## Sr$_2$Pd$_2$Bi$_3$ (#12), (100) facet, film thickness 5.3 Å
r2SCAN+SOC results
remark: doubtful
work function: 2.63 eV

## Pb$_3$Sn$_2$SeTe$_4$ (#8)
r2SCAN results
calculated widest gap in the density of states around E$_F$: 0.516 eV
calculated gap between the highest occupied and lowest unoccupied levels: 0.516 eV

## Sr$_2$CaRuO$_6$ (#225)
SevenNet-0 (machine-learned potential) results
remark: not the ground state
formation enthalpy: -2.17 eV per atom

## MgScZr$_2$ (#99)
PET-MAD-S 1.6 (machine-learned potential) results
VRH shear modulus G: 18.91 GPa
aggregate Young's modulus Y (VRH): 51.10 GPa
second-order elastic constant C$_{11}$: 102.8 GPa
second-order elastic constant C$_{12}$: 18.61 GPa
second-order elastic constant C$_{13}$: 48.80 GPa
second-order elastic constant C$_{33}$: 76.52 GPa

## Al$_2$CS (#115)
HSEsol results
calculated widest gap in the density of states around E$_F$: 1.124 eV
calculated gap between the highest occupied and lowest unoccupied levels: 1.124 eV

## Sn$_3$Si$_5$Ge$_8$ (#6), B-for-Si substitution (B$_{Si}$) (site 3 of 5), sublattice concentration 1/10
HSE06 results
remark: doubtful: it includes the strain energy of another functional's geometry
substitutional energy: 1.31 eV

## Nb$_6$CP$_2$ (#12)
PBEsol results
electronic DOS in a window of about ±0.4 eV centered on the Fermi energy: 0.461 states/eV per atom

## Pb$_5$S$_2$Se$_3$ (#12), neutral Pb monovacancy (V$_{Pb}$) (next to 3 S and 3 Se), 30-atom cell, chemical potentials of the pure elements
HSE06 results
remark: doubtful: it includes the strain energy of another functional's geometry
energy of formation: 2.59 eV

## Ta$_7$Mo (#139), (100) facet, film thickness 4.6 Å
PBEsol results
electronic DOS in a window of about ±0.2 eV centered on the Fermi energy: 1.345 states/eV per atom

## Zr$_5$Cu$_2$Al (#139), (100) facet, film thickness 6.4 Å
HSEsol results
remark: doubtful: it includes the strain energy of another functional's geometry
γ$_{surf}$: 1.84 J/m²

## CrSeBr, sheet
HISS results
ionization energy: 6.95 eV

## CuSn$_2$GaO$_4$ (#12)
r2SCAN+D3(BJ)-ATM results
volume: 13.8 Å3/atom

## Sc$_3$Au$_2$CuZn$_3$ (#189), (10$\bar{1}$0) facet, film thickness 18.2 Å
PBEsol results
calculated band gap: 0.00 eV

## okayamalite (Ca$_2$B$_2$SiO$_7$), (100) facet, film thickness 10.6 Å
optB88-vdW results
electron affinity χ: 1.70 eV

## Gd2S3-type Y$_2$O$_3$ (#62)
HSEsol results
calculated direct band gap: 4.236 eV
experimental value: Y2O3 (cubic, Ia-3): band gap = 5.6 eV

## Li3TaO4 (I-43m), Zn substituting for Li, 1 in 12
r2SCAN results
unit-cell parameter a: 8.432 Å
average distance from the impurity site to the 6 nearest atoms: 2.137 Å
relative variation of the volume per atom: 0.996 %